Compound & Case & Method & Remark & Intensity-weighted average harmonic wavenumber [1/cm] \\
\hline
(101) surface of α-cristobalite SiO$_2$ with 4.9 Q³ silanols/nm² & band of the bend of CH bonded to two C and Hf (mixed with the rock of CH3 bonded to N; the 3rd highest in wavenumber of 6 such; 2 modes per cell) at the reacting site after the step O-H* + HfCp(NMe2)3 → O-Hf(C5H5)(NMe2)2* + HNMe2, computational cell 1.6 nm² in area & rev-vdW-DF2 & such values missed their lab check in r2SCAN+rVV10; the product may have lower forms & 1055 \\